Calculated properties

CaAgMgF6 [P42nm]; r2SCAN; magnesium electric field gradient (V_zz): -1.20 ×10²¹ V/m²; asymmetry parameter of the electric field gradient at Mg: 0.80; magnitude of C_Q(Mg): 5.80 MHz; highest Mg NQR frequency: 1.58 MHz
ScZr3Pt2 [Pmc21]; r2SCAN; scandium electric field gradient (V_zz): -2.19 ×10²¹ V/m²; asymmetry parameter of the electric field gradient at Sc: 0.00; magnitude of C_Q(Sc): 11.7 MHz; highest Sc NQR frequency: 2.50 MHz